## ordered AlAs$_{0.5}$Sb$_{0.5}$ [Cm], (010) face, 10.6 Å film
LDA results
electronic density of states near the Fermi level (within about 0.2 eV): 0.449 states/eV per atom

## AuAg [Pmmn], (010) face, 8.1 Å film
PBE results
remark: doubtful
electronic density of states near the Fermi level (within about 0.2 eV): 0.318 states/eV per atom